Simulation summary

r2SCAN gives BaPdWO6 [P312] an O 2p electron count per atom (filled states) of 4.9 and a normalized first moment of the occupied O 2p projected density of states about the VBM of -2.86 eV. r2SCAN+rVV10 gives Bi14 Br16 Pd1 [P-1] a Bi 6s electron count per atom (filled states) of 1.9, a normalized first moment of the occupied Bi 6s projected density of states about the VBM of -10.16 eV, a Bi 6p electron count per atom (filled states) of 2.6, a Pd 4d electron count per atom (filled states) of 9.3, a normalized first moment of the occupied Pd 4d projected density of states about the VBM of -2.51 eV and a Br 4p electron count per atom (filled states) of 5.4. r2SCAN predicts that B2 Ru5 Ti1 V2 [P4/mbm] has a Ti 3d electron count per atom (filled states) of 2.8, an EF-referenced center of mass of the occupied Ti 3d partial DOS of -2.53 eV, a V 3d electron count per atom (filled states) of 3.7, an EF-referenced center of mass of the occupied V 3d partial DOS of -1.95 eV, a Ru 4d electron count per atom (filled states) of 7.3 and an EF-referenced center of mass of the occupied Ru 4d partial DOS of -3.01 eV. r2SCAN predicts that Ag2 Ca3 Sr2 [C2/m] has an Ag 4d electron count per atom (filled states) of 9.9 and an EF-referenced center of mass of the occupied Ag 4d partial DOS of -5.05 eV. r2SCAN gives Al1 Cu2 Ga1 La1 [P4/nmm] a Ga 4s electron count per atom (filled states) of 1.2, an EF-referenced center of mass of the occupied Ga 4s partial DOS of -6.19 eV, a Ga 4p electron count per atom (filled states) of 2.3, an EF-referenced center of mass of the occupied Ga 4p partial DOS of -2.76 eV, an Al 3p electron count per atom (filled states) of 2.5 and an EF-referenced center of mass of the occupied Al 3p partial DOS of -2.23 eV. r2SCAN predicts that La3 Pd1 Rh2 Sn3 [P-62m] has a La 5d electron count per atom (filled states) of 2.2, an EF-referenced center of mass of the occupied La 5d partial DOS of -2.29 eV, a La 4f electron count per atom (filled states) of 0.2, an EF-referenced center of mass of the occupied La 4f partial DOS of -1.57 eV, a Rh 4d electron count per atom (filled states) of 8.4 and an EF-referenced center of mass of the occupied Rh 4d partial DOS of -2.11 eV. r2SCAN+U gives CoFe2(AsO4)2(OH)2·4H2O [P21/c] an As 4s electron count per atom (filled states) of 0.5, a normalized first moment of the occupied As 4s projected density of states about the VBM of -9.19 eV, an As 4p electron count per atom (filled states) of 1.2, a normalized first moment of the occupied As 4p projected density of states about the VBM of -5.30 eV, an O 2p electron count per atom (filled states) of 5.1 and a normalized first moment of the occupied O 2p projected density of states about the VBM of -3.62 eV. r2SCAN predicts that CaPtIn5 [P4/mmm] has a Pt 5d electron count per atom (filled states) of 9.0, an EF-referenced center of mass of the occupied Pt 5d partial DOS of -3.75 eV, an In 5s electron count per atom (filled states) of 1.2, an EF-referenced center of mass of the occupied In 5s partial DOS of -5.59 eV, an In 5p electron count per atom (filled states) of 2.1 and an EF-referenced center of mass of the occupied In 5p partial DOS of -3.29 eV. r2SCAN+rVV10 gives ordered Mg₀.₈Cd₀.₂Se [P3m1] a Cd 4d electron count per atom (filled states) of 10, a normalized first moment of the occupied Cd 4d projected density of states about the VBM of -7.68 eV, a Se 4p electron count per atom (filled states) of 5.4 and a normalized first moment of the occupied Se 4p projected density of states about the VBM of -1.93 eV. r2SCAN+rVV10 gives C₂₀H₁₃N₃OS [P-1] a N 2p electron count per atom (filled states) of 3.6, a normalized first moment of the occupied N 2p projected density of states about the VBM of -4.22 eV, a S 3p electron count per atom (filled states) of 3.1 and a normalized first moment of the occupied S 3p projected density of states about the VBM of -4.81 eV. r2SCAN+rVV10 gives Cl6 Ge1 K1 Sc1 [P-31c] a Cl 3p electron count per atom (filled states) of 5.5 and a normalized first moment of the occupied Cl 3p projected density of states about the VBM of -2.37 eV. r2SCAN+rVV10 predicts that ordered Hf₀.₅Ti₀.₅Bi₂ [I422] has a Hf 5d electron count per atom (filled states) of 3.2, an EF-referenced center of mass of the occupied Hf 5d partial DOS of -2.35 eV, a Ti 3d electron count per atom (filled states) of 2.9, an EF-referenced center of mass of the occupied Ti 3d partial DOS of -1.52 eV, a Bi 6s electron count per atom (filled states) of 1.8 and an EF-referenced center of mass of the occupied Bi 6s partial DOS of -11.27 eV. r2SCAN predicts that La6ZnIn5 [Cmmm] has a La 5d electron count per atom (filled states) of 2.2, an EF-referenced center of mass of the occupied La 5d partial DOS of -1.65 eV, a La 4f electron count per atom (filled states) of 0.1, an EF-referenced center of mass of the occupied La 4f partial DOS of -0.92 eV, a Zn 3d electron count per atom (filled states) of 10 and an EF-referenced center of mass of the occupied Zn 3d partial DOS of -7.10 eV. r2SCAN gives As1 Co1 Nd1 O1 [P4/nmm] a Nd 5d electron count per atom (filled states) of 1.5, an EF-referenced center of mass of the occupied Nd 5d partial DOS of -4.36 eV, a Co 3d electron count per atom (filled states) of 8.0, an EF-referenced center of mass of the occupied Co 3d partial DOS of -1.92 eV, an As 4s electron count per atom (filled states) of 1.6 and an EF-referenced center of mass of the occupied As 4s partial DOS of -11.82 eV. r2SCAN+rVV10 gives C₁₀H₄Cl₂N₂S [P-1] a C 2p electron count per atom (filled states) of 2.6, a normalized first moment of the occupied C 2p projected density of states about the VBM of -5.51 eV, a H 1s electron count per atom (filled states) of 0.7, a normalized first moment of the occupied H 1s projected density of states about the VBM of -6.28 eV, a N 2p electron count per atom (filled states) of 3.4 and a normalized first moment of the occupied N 2p projected density of states about the VBM of -4.58 eV. r2SCAN predicts that Y3Co8Sn4 [P63mc] has a Sn 5p electron count per atom (filled states) of 3.2 and an EF-referenced center of mass of the occupied Sn 5p partial DOS of -3.28 eV.